First-principles data

When Mn on B's site in BN in F-43m (charge +2, spin 1, about Td symmetry, nucleus: N with 3 B at 1.58 Å and 1 Mn at 1.73 Å, 1.73 Å from the atom with the most spin, mean of 4 alike) is calculated with PBEsol on HSE06 geometries, the a_iso(¹⁴N) is -2.10 MHz, the dipolar hyperfine coupling T of ¹⁴N (A∥ = A_iso + 2T) is -1.28 MHz, the e²Qq/h (¹⁴N) is 0.68 MHz and the atomic spin population (Voronoi partitioning) is 0.006 electrons.
When substitutional Re on the Si site (Re_Si) in β-Si3N4 in P6_3/m (charge 0, spin 1/2, about Cs symmetry, nucleus: N with 2 Si at 1.72 Å and 1 Re at 2.04 Å, 2.04 Å from the atom with the most spin) is calculated with PBEsol on HSE06 geometries, the a_iso(¹⁴N) is -5.25 MHz, the dipolar hyperfine coupling T of ¹⁴N (A∥ = A_iso + 2T) is 0.94 MHz, the e²Qq/h (¹⁴N) is -2.26 MHz and the atomic spin population (Voronoi partitioning) is 0.037 electrons.
When the Be–Zn complex (Be_Al–Zn_Al) in wurtzite AlN in P6_3mc (charge -1, spin 1/2, about Cs symmetry, nucleus: N with 1 Be at 1.81 Å, 2 Al at 1.90 Å and 1 Zn at 2.24 Å, with the most spin) is calculated with PBEsol on HSE06 geometries, the a_iso(¹⁴N) is 12.4 MHz, the dipolar hyperfine coupling T of ¹⁴N (A∥ = A_iso + 2T) is 22.7 MHz, the e²Qq/h (¹⁴N) is 4.52 MHz and the atomic spin population (Voronoi partitioning) is 0.484 electrons.
We ran PBEsol on HSE06 geometries on substitutional Pd on the Ga site (Pd_Ga) in alpha-GaN (charge 0, spin 3/2, about C3v symmetry, nucleus: N with 3 Ga at 1.93 to 1.94 Å and 1 Pd at 2.09 Å, 2.09 Å from the atom with the most spin, mean of 4 alike) and found that its a_iso(¹⁴N) is 8.72 MHz, its dipolar hyperfine coupling T of ¹⁴N (A∥ = A_iso + 2T) is 3.74 MHz, its e²Qq/h (¹⁴N) is 0.80 MHz and its atomic spin population (Voronoi partitioning) is 0.320 electrons.
When the C–N complex (C_O–N_O) in baddeleyite (ZrO2) (charge 0, spin 1/2, on the O site with 4 Zr at a mean 2.21 Å and the O site with 3 Zr at a mean 2.09 Å, about C1 symmetry, nucleus: N with 1 C at 1.41 Å and 3 Zr at 2.11 to 2.56 Å, part of the defect and with the most spin) is calculated with r²SCAN on HSE06 geometries (remark: this charge is never the stable one; in a test radical the isotropic part was over 25% off the all-electron value), the a_iso(¹⁴N) is 23.3 MHz and the dipolar hyperfine coupling T of ¹⁴N (A∥ = A_iso + 2T) is 17.2 MHz.